{"formula": "monoclinic ordered Ta₀.₅Nb₀.₅PtS₀.₅Se₃.₅", "sg": "#6", "xc": "MACE-MPA-0 (machine-learned potential)", "remark": "doubtful: it includes the strain energy of another functional's geometry", "formation enthalpy [eV/atom]": -0.53}
{"formula": "zinc blende AlSb", "case": "Al-site Ga, 1 in 16", "xc": "DFT-PBEsol", "substitution energy [eV]": 0.01}
{"formula": "monoclinic SnPtS₄", "sg": "#12", "case": "2D form, 2 layers", "xc": "DFT-HSE06", "VBM depth below vacuum [eV]": 6.67}
{"formula": "cubic PdAu", "sg": "#221", "case": "(1 1 0) surface, 13.7 Å film", "xc": "LDA (VWN)", "near-Fermi-level density of states (DOS, window half-width ≈ 0.2 eV) [states/eV per atom]": 0.765}
{"formula": "rhombohedral perovskite LaGaO₃", "case": "neutral La vacancy defect, 30-atom cell, from the pure elements", "xc": "PET-OMat-S (machine-learned potential)", "energy of formation [eV]": 12.13}
{"formula": "orthorhombic Ba₂CuO₃", "sg": "#71", "xc": "DFT-r2SCAN", "near-Fermi-level density of states (DOS, window half-width ≈ 0.2 eV) [states/eV per atom]": 0.113}
{"formula": "monoclinic Al₆P₃Sb₂As", "sg": "#5", "case": "neutral As-on-Sb antisite defect, 36-atom cell, from the pure elements", "xc": "DFT-PBE", "energy of formation [eV]": -0.86}
{"formula": "rhombohedral Cd₃SSe₂", "sg": "#146", "case": "S-site P (site 2 of 2), 1 in 4", "xc": "DFT-PBE", "substitution energy [eV]": 2.25}
{"formula": "face-centered cubic Mg", "case": "neutral C interstitial, 27-atom cell", "xc": "DFT-PBEsol", "displacement d_max of the most displaced host atom [Å]": 0.040}
{"formula": "monoclinic ordered Ga₀.₅Al₀.₅N", "sg": "#8", "case": "neutral N vacancy defect (site 1 of 4), under -3.6% of biaxial strain in the (100) plane ({0001} on the underlying hexagonal axes), 32-atom cell", "xc": "DFT-PBE", "mean outward displacement of first-shell atoms from the defect site [Å]": -0.058, "displacement d_max of the most displaced host atom [Å]": 0.149}
{"formula": "orthorhombic Si₃CGe₂", "sg": "#44", "xc": "DFT-PBE", "near-Fermi-level density of states (DOS, window half-width ≈ 0.2 eV) [states/eV per atom]": 0.082}
{"formula": "ScAl3O6", "sg": "R3", "case": "neutral Al vacancy (site 3 of 3), 40-atom cell, from the pure elements", "xc": "SevenNet-0 (machine-learned potential)", "energy of formation [eV]": 11.05}
{"formula": "monoclinic ordered Cd₀.₇₅Hg₀.₂₅Cl₁.₂₅Br₀.₇₅", "sg": "#8", "case": "2D form, 1 layer", "xc": "PBE+D3(BJ)", "m_e* [m₀]": 0.76}
{"formula": "orthorhombic Cu₂WS₂Se₂", "sg": "#35", "case": "2D form, 1 layer", "xc": "PBE+D3(BJ)", "formation enthalpy [eV/atom]": -0.23}
{"formula": "monoclinic SnC₃Si₈", "sg": "#8", "xc": "DFT-r2SCAN", "average volume per atom [A^3/atom]": 16.9}
{"formula": "rhombohedral LuScSbBi", "sg": "#160", "case": "(11-20) surface, 4.3 Å film", "xc": "DFT-PBE", "VBM depth below vacuum [eV]": 4.39}